r²SCAN gives a neutral Se-on-Ru antisite in RuSeTe in P213 (24-atom cell, from the pure elements) a defect formation energy of 3.9 eV.
TASK gives Y substituting for Ca in CaTeO4 in Pbcn (1 in 8) a calculated largest gap near E_F of 3.600 eV and a calculated energy gap between occupied and unoccupied states of 0.000 eV.
SevenNet-l3i5 (machine-learned potential) predicts that Nb1 Sc2 Zn1 in P4/mmm, tetragonal has a Hill shear modulus of 17.69 GPa, a modulus of elasticity (Hill average) of 49.39 GPa, a C11 of 106.3 GPa, a C12 of 67.92 GPa, a C13 of 74.85 GPa and a C33 of 78.27 GPa.
HSE predicts that the (110) surface of SnSTe in Imma (8.3 Å film) has a calculated minimum direct band gap of 0.958 eV.
r²SCAN0 predicts that Mo4 S6 Se1 Te1 in P1, triclinic has a calculated band-gap energy of 2.2 eV.
GGA-PBEsol gives Br substituting for I (site 2 of 2) in Gd7 I12 Ru1 in R-3, rhombohedral (8.33% Br substitution) a total spin moment m_s of the cell of 50.01 μ_B and a maximum site-projected spin moment of 6.968 μ_B.
r²SCAN+rVV10 predicts that a (110)-oriented surface of Hf5 Te4 in I4/m, tetragonal (15.0 Å thick layer) has a density of states within about 0.2 eV of the Fermi energy of 0.506 states/eV per atom.
GGA-PBEsol predicts that La substituting for Y (next to 2 As and 4 Se) in As1 Se3 Y4 in Pm-3m, cubic (1 of 16 replaced) has a cell parameter a of 5.726 angstrom, a ⟨d_NN⟩ (dopant site, 6-fold coordination) of 2.930 angstrom and a volume change per atom of 1.242 %.
rev-vdW-DF2 predicts that a neutral Au-on-Zr antisite (13-fold site) in Au1 Sn2 Zr6 in P31m, trigonal (simulation box of 27 atoms) has a density of states within about 0.4 eV of the Fermi energy of 0.978 states/eV per atom.
optPBE-vdW predicts that a (001) surface slab of Cu4 Ni1 Pt4 (thickness t ≈ 7 Å (ordered-cell indices), Au substitution at the outermost Cu sites) (remark: doubtful) has a density of states within about 0.2 eV of the Fermi energy of 0.960 states/eV per atom.
BEEF-vdW predicts that Ba substituting for Cs in Cl2 Cs1 in I4/mmm, tetragonal (1 of 10 replaced) (remark: doubtful: it includes the strain energy of another functional's geometry) has a ΔE_sub of -2.7 eV.
PET-OMAD-S (machine-learned potential) predicts that Ge5 Si1 in C2/m, monoclinic has a Hill shear modulus of 41.34 GPa, a modulus of elasticity (Hill average) of 103.2 GPa, a Voigt-Reuss-Hill Poisson ratio ν_VRH of 0.248, a calculated Vickers hardness (empirical relation) of 6.242 GPa, a longitudinal acoustic velocity (polycrystalline average) of 5.033 km s⁻¹ and a transverse wave speed c_T in a polycrystalline solid of 2.913 km s⁻¹.
HISS+SOC predicts that the (11-20) surface of TaVMoC2 in R3m (7.6 Å film) has a density of states within about 0.2 eV of the Fermi energy of 0.399 states/eV per atom.
r²SCAN predicts that a neutral Co vacancy (site 2 of 2) in Co1 Mg1 in Fd-3m, cubic (simulation box of 24 atoms) has a density of states within about 0.4 eV of the Fermi energy of 0.637 states/eV per atom, a spin polarization near E_F of -44.94 %, a total spin moment m_s of the cell of 17.73 μ_B and a maximum site-projected spin moment of 1.945 μ_B.
r²SCAN gives a (001)-oriented surface of Bi1 O3 Rh1 in Pnma, orthorhombic (5.3 Å thick layer) a calculated minimum direct band gap of 0.668 eV.
GGA-PBEsol gives ScPt2In in P4/mmm an atomic volume of 17 A^3/atom.
r²SCAN predicts that O substituting for As in As2 Ga4 In1 P3 in I-4m2, tetragonal (1 of 6 replaced) has a cell parameter a of 3.891 angstrom, a cell parameter along the c axis of 28.36 angstrom, a ⟨d_NN⟩ (dopant site, 4-fold coordination) of 2.226 angstrom and a volume change per atom of -3.502 %.
optB88-vdW predicts that In4SnTe5 in I4/mmm has a density of states within about 0.2 eV of the Fermi energy of 0.508 states/eV per atom.
SevenNet-0 (machine-learned potential) predicts that As1 Bi1 Se1 in Pnma, orthorhombic has a formation energy per atom of -0.2 eV per atom.
HSE gives copper(I) tetracyanoborate in P-43m, cubic a calculated band-gap energy of 4.8 eV.
r²SCAN predicts that the (100) surface of CsSbF4 in C2 (11.3 Å film) has a CBM depth below vacuum of 2.2 eV.
r²SCAN gives I substituting for Se in As1 Ru1 Se1 in P21/c, monoclinic (1 of 12 replaced) a calculated largest gap near E_F of 0.329 eV and a calculated energy gap between occupied and unoccupied states of 0.000 eV.
HSE gives the (100) surface of La4In2O in I4/mmm (12.2 Å film) a density of states within about 0.2 eV of the Fermi energy of 0.636 states/eV per atom.
GGA-PBEsol gives a neutral Ti vacancy in Al3 Co3 Ti1 W1 in P-4m2, tetragonal (32-atom cell, chemical potentials of the pure elements) a defect formation energy of 1.6 eV.
HSE06+D3(BJ) predicts that a neutral Ga-on-Se antisite (site 2 of 3) in Ga2 S1 Se1 in Cm, monoclinic (36-atom cell, chemical potentials of the pure elements) (remark: doubtful: it includes the strain energy of another functional's geometry) has a defect formation energy of 3.6 eV.
r²SCAN+D3(BJ) gives a neutral Cd vacancy (site 2 of 3) in Cd3 Hg1 S7 Zn3 in R3m, rhombohedral (simulation box of 42 atoms) (remark: doubtful: the moment doesn't fit the electron count, so bands are partly filled on this k-mesh) a total spin moment m_s of the cell of 1 μ_B and a maximum site-projected spin moment of 0.231 μ_B.
r²SCAN predicts that Cu substituting for Pd (next to 8 Pd and 4 Te) in Au2 Pd5 Te1 in C2/m, monoclinic (1 of 20 replaced) has a ΔE_sub of 0.0 eV.
GGA-PBEsol gives neutral interstitial F in F6 Ta1 Tl1 in R-3m, rhombohedral (simulation box of 24 atoms) a total spin moment m_s of the cell of 1 μ_B and a maximum site-projected spin moment of 0.454 μ_B.
vdW-DF2 predicts that a neutral Mn vacancy (site 4 of 5) in Mn3 Ti1 in P3m1, trigonal (simulation box of 36 atoms) has a density of states within about 0.4 eV of the Fermi energy of 1.384 states/eV per atom, a spin polarization near E_F of 0.86 %, a total spin moment m_s of the cell of 6.213 μ_B and a maximum site-projected spin moment of 2.445 μ_B.
DFT-LDA predicts that Se substituting for Mg in magnesium aluminate in I41/amd, tetragonal (1 of 4 replaced) (remark: doubtful: it includes the strain energy of another functional's geometry) has a ΔE_sub of 8.3 eV.
GGA-PBEsol gives the (001) surface of YVO3 in Pnma (5.2 Å film) a work function of 3.2 eV.
optB88-vdW gives Si substituting for As (site 2 of 2) in In4PAs2Sb in I-4 (1 in 8) (remark: doubtful: it includes the strain energy of another functional's geometry) a ΔE_sub of 1.3 eV.